Computed values

Crystal; Space group; Case; Functional; Result
Li3Ag; P63/mmc; -; DFT (PBEsol); "lattice constant a 5.706 Å; lattice constant c 4.635 Å; density 3.270 g/cm³; mean distance to the nearest neighbour 2.766 Å; shortest distance from Ag to another atom 2.810 Å"
CdZnO2; P-4m2; +0.75% axial strain in the [100] direction; DFT (PBE); "energy relative to the unstrained cell 0.182 meV/atom; uniaxial stress, positive in tension 0.596 GPa"
SnHg3Se2Te2; C2/m; -; DFT (PBEsol); volume 26 Å³/atom
Ga3P2As; Imm2; -; PET-OMat-S+D3(BJ) (machine-learned potential); "shear modulus (Hill average) 46.37 GPa; Young's modulus (Hill average) 115.5 GPa; Poisson's ratio (Hill average) 0.246; Vickers hardness (empirical estimate) 7.002 GPa; longitudinal speed of sound in a polycrystal 5.499 km/s; transverse speed of sound in a polycrystal 3.192 km/s"